Computed values

Compound  Symmetry  Method  net magnetization [Bohr magnetons per atom]
PdPt2Ni  No. 47  LDA  0.07